DFT results

the sodium iridium tin hydride NaIrSnH6 in F-43m, cubic was studied in DD-r²SCANH with spin-orbit coupling, where its computed energy band gap equals 2.55 eV.
Within r²SCAN+rVV10, CdAuSeCl in C2/m is found to have a mean atomic volume of 24.2 A^3/atom.
the calcium cobalt platinum oxide CaCo2PtO6 in Cmmm, orthorhombic was studied in DFT (r2SCAN), where its formation energy equals -1.48 eV atom⁻¹.
Within r²SCAN+rVV10, InI2F in P6_3/mmc, hexagonal is found to have a mass density of 5.20 g/cc, a formation energy with respect to competing phases of 223 meV atom⁻¹ and a cohesive energy of 2.74 eV atom⁻¹.
the praseodymium palladium antimonide PrPdSb in F-43m, cubic (temperature: 300) was studied in DFT (r2SCAN), where its lattice contribution to the thermal conductivity at 300 K, maximized over direction (Boltzmann equation, r2SCAN functional) equals 3.22 W m-1 K-1, its isotope-pure κph at T = 300 K, averaged over directions (BTE, r2SCAN) equals 3.26 W m-1 K-1, its 4-phonon to total scattering rate ratio for heat-carrying modes (phonon BTE, r2SCAN, 300 K) equals 10 % and its phonon mean-free-path at a normalised accumulated thermal conductivity of 0.5 at 300 K (Peierls–Boltzmann equation, r²SCAN) equals 21.7 nm.
Within r²SCAN+rVV10, ThNI in P4/nmm, tetragonal is found to have a mean atomic volume of 26.1 A^3/atom.
Within DFT (r2SCAN), KLi3N4O12 in R32, rhombohedral (remark: without LO-TO splitting) is found to have a highest optical phonon frequency at Γ of 1443 cm-1.
Within r²SCAN+rVV10, HfK4Te3Br2 in Cmcm, orthorhombic (remark: without LO-TO splitting) is found to have a highest optical phonon frequency at Γ of 166 cm-1.
Within hybrid DFT (HSE06), ScTeBr in P2_1/m, monoclinic is found to have a computed smallest direct band-gap energy Eg,dir of 1.62 eV.
wurtzite BeS was studied in DFT (r2SCAN), where its mean atomic volume equals 14.5 A^3/atom.
KHg2-type Al2Sr was studied in DFT (PBEsol), where its phonon-limited temperature coefficient of resistivity α (300 K) equals 0.38 % per K.
Within DFT (PBEsol), the ytterbium bismuth antimonide YbBiSb in Cmcm, orthorhombic is found to have a square-wire resistivity ρ (w = 8 nm, T = 300 K) of 30.3 μΩ cm.
Li2NiAl in F-43m was studied in DFT (PBEsol), where its formation energy equals -0.21 eV atom⁻¹.
Within hybrid DFT (HSE06), AlAg2BS4 in I-4, tetragonal is found to have a computed energy band gap of 3.23 eV.
CaGeN2 in Pna2_1, orthorhombic was studied in a calculation of effective masses (r²SCAN on LDA's structure, without spin-orbit coupling), where its smallest principal effective mass of holes equals 2.42 m0, its hole effective mass in the heaviest direction equals 3.70 m0, its density of states effective mass of holes mdh equals 6.38 m0, its energy separation between the highest and second-highest valence bands at the VBM k-point equals 0.00 eV and its minimum VB1–VB2 splitting over states near the VBM equals 0.00 eV.
the silver aluminum tin sulfide AgAlSnS4 in I-4, tetragonal was studied in r²SCAN+rVV10, where its net spin moment equals 0.00 μB per atom.
CsPd3Bi3 intermetallic in P6_3/m, hexagonal was studied in r²SCAN+rVV10, where its largest principal plasma frequency equals 4.99 eV and its plasma frequency ratio (largest/intermediate) equals 3.7.
Within at 0 K, r²SCAN+rVV10, the silver gold oxide AgAuO3 in Cc, monoclinic is found to have a maximum rij^S of 7.46 pm/V, a maximum clamped electro-optic figure of merit n³r of 211.6 pm/V and a clamped (n³r/ε)_max with ε along the field of 20.28 pm/V.
Cu3Te2Se in Pmmn, orthorhombic was studied in r²SCAN+rVV10, where its optical transmission window width above the lowest-energy plasmon equals 0.00 eV, its hyperbolic bandwidth equals 0.00 eV, its C*ab equals 63, its CIE L* equals 81, its a* (+ red, − green) equals 11 and its b* color value (+ yellow, − blue) equals 62.
RuOsSi2 in Fm-3m was studied in DFT (PBEsol), where its formation energy equals -0.57 eV atom⁻¹.
TaIr in Pmma was studied in DFT (r2SCAN), where its formation energy equals -0.64 eV atom⁻¹.
Gd3B2N4 in Immm, orthorhombic was studied in DFT (r2SCAN), where its formation energy equals -1.55 eV atom⁻¹.
Experiment gives Cu2GeTe3 (phase not stated) a density of 6.13 g/cm³ (300 K). Within r²SCAN+D4, Cu2GeTe3 in Imm2, orthorhombic is found to have a mass density of 6.09 g/cc, a formation energy with respect to competing phases of 14 meV atom⁻¹ and an electronic density of states at the Fermi level N(EF) of 0.15 per eV per atom.
Within rev-vdW-DF2, PbMgC2O6 in R-3, rhombohedral is found to have a net spin moment of 0.00 μB per atom.